Task: estimate the r²SCAN result for orthorhombic Y2MnO2Se2 (Cmc21).
Answer: magnetization M 0.00 Bohr magnetons per atom

Task: estimate the r²SCAN result for tetragonal potassium strontium cerium fluoride (K2SrCeF8) (I-4m2).
Answer: E_above_hull 7 meV/atom, cohesive energy per atom 5.00 eV per atom and volumetric mass density 3.87 g/cm3

Task: estimate the r2SCAN+rVV10 result for triclinic C12H14N2O7S (P-1).
Answer: C 2p PDOS per atom integrated over occupied states 2.6, centre of gravity of the occupied C 2p states with respect to the top of the valence band -5.53 eV, H 1s PDOS per atom integrated over occupied states 0.5, centre of gravity of the occupied H 1s states with respect to the top of the valence band -7.09 eV, O 2p PDOS per atom integrated over occupied states 4.8 and centre of gravity of the occupied O 2p states with respect to the top of the valence band -4.40 eV

Task: estimate the r2SCAN+rVV10 result for rhombohedral cesium cerium neodymium sulfide (Cs4Ce3NdS8) (R-3m).
Answer: enthalpy of formation -2.13 eV per atom

Q: What does r²SCAN give for Ti4GaC3 (P63/mmc)?
A: The principal EFG component Vzz at the Ga site is -15.0 ×10²¹ V/m², the gallium electric field gradient (EFG) asymmetry parameter is 0.00, the modulus of the gallium nuclear quadrupole coupling e²Qq/h is 62.0 MHz and the highest nuclear quadrupole resonance frequency of gallium is 31.0 MHz.

Task: estimate the r²SCAN result for tetragonal strontium lanthanum scandium oxide (SrLaScO4) (I4mm).
Answer: average atomic basin volume of strontium from Bader analysis 16.9 Å^3, average atomic basin volume of lanthanum from Bader analysis 19.2 Å^3, average atomic basin volume of scandium from Bader analysis 7.8 Å^3 and average atomic basin volume of oxygen from Bader analysis 14.6 Å^3

Q: What does r²SCAN give for Mg3Zn2Sn (P4/mmm)?
A: The interband ε2 at 3 eV is 9.1 and the interband ε2 at 5 eV is 2.1.

Q: What does r²SCAN give for tetragonal calcium palladium antimonide (CaPd7Sb2) (I4/mmm)?
A: The modulus of the antimony nuclear quadrupole coupling e²Qq/h is 73.5 MHz and the highest nuclear quadrupole resonance frequency of antimony is 22.1 MHz.

Q: What does r2SCAN+rVV10 give for Cs2CaCl3F (Immm)?
A: The shortest Ca–F bond length is 2.22 Å, the shortest Ca–Cl bond length is 2.73 Å and the shortest Cs–Cl bond length is 3.44 Å.

Q: What does r2SCAN+rVV10 shifted to the HSE06 gap give for Rb2TbTmTe4 (P2/m)?
A: The RI (λ = 589 nm, ⊥ ab plane) is 2.58, the refractive index na at 589 nm is 2.85 and the refractive index for 589 nm light polarised parallel to the b-axis is 2.85.

Task: estimate the r2SCAN+rVV10 result for orthorhombic indium gallium chloride (InGa2Cl7) (Pna21).
Answer: modulus of rigidity (G) 6.5 GPa, Young modulus 16.8 GPa, Poisson ratio 0.30, volumetric mass density 3.08 g/cm3, bulk modulus 13.7 GPa and universal anisotropy index A^U 0.47

Q: What does r²SCAN give for rhombohedral magnesium zinc molybdenum oxide (Mg2ZnMoO6) (R3)?
A: The single-crystal elastic constant C15 is 1.3 GPa.